First-principles data

Calculations on Ca3Ag3SbP2 in P-62m, no. 189 with r2SCAN meta-GGA yield a formation energy of -0.83 eV per atom.
Experiment gives PdS2 (Pbca) a formation enthalpy of -18.7 kcal/mol (298 K). Calculations on cubic PdS2 with PW91 (remark: doubtful: it includes the strain energy of another functional's geometry) yield a formation energy of -0.22 eV per atom.
Calculations on Pb5SSe2Te2 in R3m, no. 160 with PW91 (remark: doubtful: it includes the strain energy of another functional's geometry) yield a formation energy of -0.53 eV per atom.
With DFT (PBEsol), we obtain for Zr5ScGaTe2 in Amm2 a formation energy of -0.71 eV per atom.
Calculations on Sb2Cl3I3 in P31m, no. 157 with DFT-LDA yield a formation energy of -0.86 eV per atom.
With LAK, we obtain for TiTa4VC4 in C2/m, no. 12 (remark: doubtful: it includes the strain energy of another functional's geometry) a formation energy of -0.73 eV per atom.
With DFT (PBEsol), we obtain for YScInN3 in I4mm, no. 107 (remark: doubtful: it includes the strain energy of another functional's geometry) a formation energy of -1.19 eV per atom.
Calculations on Pb3SnSeTe3 in P4/mmm, no. 123 with r2SCAN meta-GGA (remark: doubtful: it includes the strain energy of another functional's geometry) yield a formation energy of -0.47 eV per atom.